Calculated properties

Compound, Symmetry, Case, Functional, Remark, Result
wurtzite AlN, "P6_3mc, no. 186", "nearest-neighbor Li_Al–Hf_Al pair, in its lowest form at each charge", hybrid DFT (HSE06), not checked against measurements, "(0/-1) charge transition level above the VBM at -1.5% hydrostatic volume change 1.258 eV; (0/-1) charge transition level above the VBM at +1.5% hydrostatic volume change 1.288 eV; Fermi level above E_V at which the stable charge state changes between 0 and -1, with -2% biaxial strain in the (001) plane 1.511 eV; Fermi level above E_V at which the stable charge state changes between 0 and -1, with +2% biaxial strain in the (001) plane 1.054 eV; (0/-1) charge transition level above the VBM at -1% strain under uniaxial stress along [100], most favorable defect orientation 1.326 eV; (0/-1) charge transition level above the VBM at +1% strain under uniaxial stress along [100], most favorable defect orientation 1.228 eV"
4H-SiC, P63mc, "interstitial C next to interstitial C, 4H polytype, charge +1, Cs symmetry, local vibrational mode: the 3rd highest of 4, shared by the defect's C and C", DFT (r2SCAN), -, fraction of the mode's kinetic energy on the other of the two defect C atoms 0.48; proportion of the vibrational mode's kinetic energy carried by one atom of the defect's carbon pair 0.21; proportion of the vibrational mode's kinetic energy localised on one carbon atom 1.43 Å from the defect's carbon 0.15; proportion of the vibrational mode's kinetic energy localised on one carbon atom 1.39 Å from the defect's carbon 0.12; angle of the mode eigenvector to the crystallographic c axis at the second of the defect's two carbon atoms 46 °
zinc blende GaN co-doped with 25% Be and 25% Si on the cation sites, -, "stress-free, one quasi-random Ga24Be12Si12N48 cell", DFT (LDA), not checked against measurements, cell length a 4.251 Å
amorphous InGaZnO4 quenched at 3 K/ps, -, "O atom (neighbours Ga at 2.11 Å (which has 5 O), In at 2.16 Å (5 O), In at 2.18 Å (5 O), In at 2.20 Å (6 O); 3.09 Å from the defect) at an O vacancy (charge +2; the missing O was bonded to 1 Ga and 2 Zn; nearest metals Zn at 2.1 Å, Ga at 2.1 Å, Zn at 2.9 Å, In at 2.9 Å and Ga at 3.1 Å), 1 eV broadening, energy scale calibrated to ZnO's measured peak", LAK with a full core hole on r²SCAN geometries, such values missed their lab check; a learned potential made the glass; includes a lasting rearrangement of the glass, O K-edge onset energy (σ = 0.25 Mb) 531.54 eV; O K-edge absorption centroid position in the 528–548 eV window 538.49 eV; O K-edge XAS peak position (1st of 4 peaks) 533.3 eV; energy of the 2nd of 4 peaks in the O K-edge XANES 539.4 eV; energy of the 3rd of 4 absorption maxima at the oxygen K edge 543.2 eV; O K-edge XAS peak position (4th of 4 peaks) 547.0 eV
rutile TiO2, "P4_2/mnm, no. 136", "Co_Ti center, net spin 1 μB at charge 0 and 2 μB at charge -1, in a metastable form at charge -1", hybrid DFT (HSE06), the same atoms are lower as another defect; a lower electronic state was found; depends on the cell's size; such energies were too low in their lab check, vertical photoluminescence energy for electron capture at charge 0 1.55 eV
Ge(111):H (1 H per top Ge), -, "etch step (*Ge)GeBr3 + HF(g) + H2O(g) → *GeH + GeBr3F(g) + H2O(g) (HF breaking the last Ge-Ge back bond, with H2O as the proton's relay), 1.25 nm² cell", r²SCAN+rVV10, "its k-points omit Γ, so the gap may be too wide", vacuum-referenced energy of the slab's lowest unoccupied state after reaction and desorption of any volatile product -3.20 eV
monoclinic ZrO2, "P2_1/c, no. 14", "nearest-neighbor Si_Zr–C_O pair, charge -2, at a 4-fold site of O, C1 symmetry, local vibrational mode: the highest of 2, shared by the defect's Si and C", RPBE at r²SCAN's lattice, "its lab check passed, but had no case like this; the structure may be metastable in r2SCAN", ω_harm 856 1/cm
"hydroxylated m-HfO2(-111) (terminal OH: 2.3 nm⁻², bridging OH: 2.3 nm⁻²) with 0.8 nm⁻² Cl replacing OH", -, "recoil ejection of Hf from the surface, kick along the outward normal to the Hf atom, which has 6 Hf-O and 1 Hf-Cl bonds to the surface and lies 1.91 Å below the highest atom, 1.31 nm² cell at 0 K", HSE06 on r²SCAN geometries, not checked against measurements, ΔE for removal of neutral Hf to infinity (all atoms frozen) 25.07 eV
Mg in place of one Co atom 1.9 Å below the Co/Si-terminated CoSi2(110) surface, -, Mg relaxes off the site, r²SCAN+rVV10 on rescaled rev-vdW-DF2 geometries, "the same calculation in rev-vdW-DF2 missed its lab check on pure metals; a host atom moved far off its site; metastable, as the impurity lies over 1 eV lower away from the site", "ΔE for host + Mg(s) → host with Mg replacing one Co + Co(s, ferromagnetic) 2.02 eV; segregation energy relative to the equivalent site 3.8 Å below the surface (negative if this site is favored) -1.22 eV"
shorted thin-film capacitor of wurtzite-structured Al0.67Sc0.33N(0001) with Ti-terminated TiN(111) as top and bottom electrodes, -, "8 cation planes thick, ordered alloy with zigzag chains of the rarer cation, rock-salt TiN strained to fit the film, single domain, with Al in place of the metal of the electrode's first plane at its top interface, polarized toward the top interface, planes counted from the interface that the polarization points away from", r²SCAN+rVV10, not checked against measurements; the electrode is strained by up to 5.6%, out-of-plane component of the cation–anion relative polar displacement for cation layer 7 0.52 Å; out-of-plane component of the cation–anion relative polar displacement for cation layer 8 0.58 Å
NbSi2, "P6_222, no. 180", migration of the Fe interstitial, optB86b-vdW on r²SCAN geometries, -, magnetic moment of Fe in the lowest-energy state 0 μ_B
the gas-phase protolysis Sc(Me-amd)3 + CH3OH → Sc(Me-amd)2(CH3O) + HMe-amd, -, "HMe-amd: N,N'-dimethylacetamidine, Me-amd: N,N'-dimethylacetamidinate", PBE0-D3(BJ)//ωB97X-D3(BJ), the same calculation in ωB97M-V missed its lab check on transition metals' reaction enthalpies, H(products) − H(reactants) at 298 K 2.7 kJ mol⁻¹
bare rutile SnO2(110), -, "ordered monolayer of the carboxylic acid C19H38O2 (R-COOH → RCOO* + H*, R = octadecyl, H* on a surface anion)", optB88-vdW on rev-vdW-DF2 geometries, "this kind of calculation missed its lab check; sensitive to the slab's thickness; at one density or more, not every molecule is bonded to the surface; at one density or more, protons moved, so the layer isn't quite the equation's product", SAM packing density with the lowest energy per adsorbate (2.33 vs 3.11 vs 4.66) 2.33 molecules/nm²
(110) surface of iron with one adatom, -, "reaction Fe(hfac)2* → Fe(hfac)2(g) at the added Fe atom (originally bonded to 4 Fe), 1.44 nm² cell", r²SCAN+rVV10, not checked against measurements; crowded by its periodic images, etch product desorption energy 5.49 eV
H at an O vacancy site in amorphous Sn Zn oxide with Sn and Zn in the atomic ratio 1:2, -, mean over sites, HISS, a learned potential made the glass; not checked against measurements, "reaction energy (eV/H) for vacancy filling from gaseous H2, empty q = 0, filled q = +1, Fermi level pinned at the CBM, negative = favorable 0.16 eV; reaction energy (eV/H) for vacancy filling from gaseous H2, empty q = +2, filled q = +1, Fermi level pinned at the CBM, negative = favorable -1.18 eV"
a-SiO2 (4.1 OH/nm²), -, "band of the symmetric C-H stretch of CH3 bonded to O (3 modes per cell) at the reacting site before the step O-H* + O-Hf(OMe)3* → (O)2Hf(OMe)2* + MeOH (earlier: Hf(OMe)4 monomer binds at O-H and loses OMe as MeOH), 1.5 nm² cell", DFT-PBEsol, "such values missed their lab check in r2SCAN+rVV10; one small patch, and a learned potential made the glass", intensity-weighted ⟨ν̃_harm⟩ 2907 1/cm
"heavily selenium-doped AlSb (F-43m, 1.1×10²¹ dopant atoms/cm³ on 6.25% of the antimony sites)", -, "periodic array of neutral dopants, at the undoped r2SCAN+rVV10 lattice, no spin-orbit coupling", DFT (r2SCAN), the same calculation in HSE06 missed its lab check; the sampled k-points may miss some valleys, "electron optical effective mass (undoped host, same electron concentration, jellium background) 0.413 m0; bare plasma frequency ω_p of the dopant-free host with equally many electrons in jellium 1.89 eV"
alpha-Al2O3, -, "nearest-neighbor C_Al–C_Al pair, charge +4, Ci symmetry, atom: the other of the defect's two C, with 3 O as neighbours", DFT (r2SCAN), -, "Einstein frequency along the stiffest axis (all other atoms fixed) 1299 1/cm; ν̃_E (intermediate-stiffness axis, all other atoms fixed) 1155 1/cm; single-atom vibrational frequency in the softest direction with all other atoms frozen 739 1/cm"
reaction Mo((CH3)3CN)2Cl2* + O* → Mo(CH3C(CH2)(CH3)N)((CH3)3CN)Cl2* + OH* on Mo(110) precovered with 9.1 O per nm², -, 1.75 nm² cell, harmonic transition-state theory on r²SCAN+rVV10//rev-vdW-DF2, "the same calculation in rev-vdW-DF2 missed its lab check on clean surfaces' barriers; an adsorbed state may be short-lived; it may split as it lands; may be too fast, as any rise to the separated fragments isn't counted", "log10(k_f/s⁻¹) at 200 °C, per site at unit coverages -5.1; log10(k_f/s⁻¹) at 300 °C, per site at unit coverages -2.2; log10(k_f/s⁻¹) at 400 °C, per site at unit coverages -0.1"
"Si0.5Ge0.5(100)-(2×1), with one H on each dimer atom", -, "etch step (*Ge)(*Si)(*SiH)Ge(OH) + H2O(g) + H2O(g) → (*Ge)(*SiH)Ge(OH)2 + *SiH + H2O(g) (H2O breaking the Ge-Si back bond, with a second H2O as the proton's relay), at the Ge that starts bonded to O at 1.81, Si at 2.40, Si at 2.48 and Ge at 2.45 Å, whose 2.40 Å bond breaks, 1.22 nm² cell", r²SCAN+rVV10, one random arrangement of the alloy, "change in surface-normal dipole per cell at the TS vs. the pre-reaction surface (outward positive) 0.19 e Å; Hirshfeld (stockholder) charge of the reacting silicon atom in the activated complex -0.06 e; Hirshfeld (stockholder) charge of the reacting germanium atom in the activated complex 0.28 e; Δμ per cell along the outward normal (final minus initial surface, any gaseous product removed) -0.06 e Å"
cubic diamond (C), -, "Na_C center, net spin 3 μB at charge 0 and 2 μB at charge -1", DD-r²SCAN, the spin is unsure, acceptor ionization energy (1-/0) 3.43 eV; acceptor level (1-/0) below E_c 2.16 eV
cluster of 5 Nb atoms on freestanding single-layer MoS2 with one S vacancy per 16 top-layer S sites, -, "lowest form found, unreacted with the surface", rev-vdW-DF2, the same calculation in r2SCAN+rVV10 missed its lab check; rests on an intact structure that is metastable against reacting with the surface, per-atom energy with the bulk metal as zero 1.84 eV
bare GaAs(110), -, "F atom (in F3S, which has no bond to the surface; bonded to S; F-S 1.53 Å) of reacted SF6 (split into F3S (with no bond to the surface) and 3 × F (on Ga)), coverage 0.74 per nm²", PBEsol ΔSCF on r²SCAN+rVV10 geometries, "not checked against measurements; other products may be lower; less sure, as electrons probably drifted into a level that the hole pulls down; a charge-transfer final state, so the main line may lie higher", F 1s BE shift (reference: F attached to S in SF6 vapor) -1.67 eV
"thermal ALD process Ni(CH2CHCH2)2 → SiH3N(CH3)2 for NiSi on NiSi(010) with mixed Ni/Si termination, axes b < a < c", -, "doses: 10 Pa for 2 s then 100 Pa for 10 s, with 5 s purges", a mean-field microkinetic model on r²SCAN+rVV10//rev-vdW-DF2 (worse than guessing on published processes), "this model missed its lab check; growth from the precursor alone may be false; the precursor already loosens a ligand as it lands; the model has no sink for the precursor's carbon, so any that stays limits growth; saturation is unsure, as dense layers rebuild the surface; unlimited, CVD-like growth from an endless supply of gas, off the film's composition, with solid C favoured", net per-cycle Ni growth at 300 °C 10 atoms/nm²; net per-cycle Si growth at 300 °C 20 atoms/nm²; net per-cycle Ni growth at 400 °C 2000 atoms/nm²; net per-cycle Si growth at 400 °C 4000 atoms/nm²
NbAl3, I4/mmm, "D022 structure, in uniaxial strain normal to (001), lateral lattice held", DFT (r2SCAN), past the first instability in r2SCAN, interatomic distance of the most elongated Nb-Al neighbor pair at 18% strain in tension 3.173 Å; interatomic distance of the most elongated Nb-Al neighbor pair at 21% strain in tension 3.224 Å; interatomic distance of the most elongated Nb-Al neighbor pair at 24% strain in tension 3.276 Å; interatomic distance of the most elongated Nb-Al neighbor pair at 27% strain in tension 3.328 Å; interatomic distance of the most elongated Nb-Al neighbor pair at 30% strain in tension 3.381 Å
aqueous cleavage of the Si-O bond of Si(CH3)2-O in the ring Si(CH3)2O(SiH2O) (a cluster model of a low-k organosilicate) by water (helped by H3PO4), -, "3 further explicit waters, etchant at 1 mol/L, associative path", ωB97M-V/C-PCM//B3LYP-D4, "this method missed its lab check; in ωB97M-V/SMD it lies below a neighboring minimum, so is no barrier from that side", Gibbs free energy change at 25 °C from the separated reactants to transition state 1 (Si-O bond-forming step) 39.3 kJ mol⁻¹
amorphous In-Ga-Zn oxide (In:Ga:Zn = 4:1:1), -, "O atom (bonded to 3 In; 3.45 Å from the defect) at an O vacancy holding one H (charge -1; as H on metal; the missing O was bonded to 4 In; nearest metals In at 1.6 Å, In at 2.0 Å, In at 2.3 Å, In at 2.7 Å and In at 3.8 Å)", HSE06 on r²SCAN geometries, "such values missed their lab check; a learned potential made the glass; it may ionize in a larger cell; metals trap two of the electrons, and in HSE06 such forms are almost never as stable as charge +1", C_Q (e²qQ/h) of ¹⁷O 5.14 MHz
"N dangling bond backed by two Si in which S replaces the N, near the interface of Si2N2O on Si(001)", -, 3.2 Å into the amorphous Si2N2O from interface 2, DFT (r2SCAN), one site in one model; shallow levels aren't counted, charge state of lowest formation energy over the whole Si band gap 0.00 e
the gas-phase ion-pair formation e⁻ + LaEt2(NH2) → LaEt2⁺ + NH2⁻ + e⁻, -, -, B2GP-PLYP-D3(BJ)//ωB97X-D3(BJ), not checked against measurements, minimum energy thermochemically required for the reaction at 0 K 8.06 eV
"amorphous mixed oxide of indium, gallium and zinc in the atomic proportions 10:1:1", -, "O atom (bonded to 3 In; 3.05 Å from the defect) at an O vacancy holding one H (charge +1; as H on metal; the missing O was bonded to 3 In and 1 Ga; nearest metals Ga at 1.9 Å, In at 2.3 Å, In at 2.5 Å, In at 2.8 Å and In at 3.5 Å)", HSE06 on r²SCAN geometries, such values missed their lab check; a learned potential made the glass, C_Q (e²qQ/h) of ¹⁷O 6.45 MHz
hydrogen interstitial (H_i) in amorphous In-W oxide with In:W = 5:1, -, "165-atom sample no. 4, Fermi level at the conduction band minimum, against ½H2", DFT (r2SCAN), a learned potential made the glass; not checked against measurements; includes a lasting rearrangement of the glass, formation energy E_f at the most favorable site for OH with two neighboring trapped electrons at charge -1 -0.38 eV
TiN(001)–amorphous SiO2–TiN(001) junction with O added at an areal density of 1.7 nm⁻², -, "O vacancy (3.9 Å into the amorphous SiO2 from the electrode's outer plane; nearest its centre are Si at 1.4 Å, Si at 1.5 Å and O at 2.2 Å) in a stack", PBEsol on r²SCAN geometries, atoms' shifts narrowly missed their lab check; one small model of the interface, "Si 2p ΔBE due to the defect (initial state, single atom, r = 1.4 Å from the defect centre) -0.11 eV; Si 2p ΔBE due to the defect (initial state, single atom, r = 1.5 Å from the defect centre) -0.12 eV; O 1s ΔBE due to the defect (initial state, single atom, r = 2.2 Å from the defect centre) 0.07 eV; O 1s ΔBE due to the defect (initial state, single atom, r = 2.5 Å from the defect centre) -0.06 eV; average initial-state O 1s BE shift due to the defect for the 2 atoms in the lower-valued of 2 groups 2.6 Å from its center -0.08 eV; initial-state O 1s core-level shift (CLS) in binding energy due to the defect for a single atom at 2.6 Å from its centre (higher in value of 2 inequivalent sites there) 0.02 eV"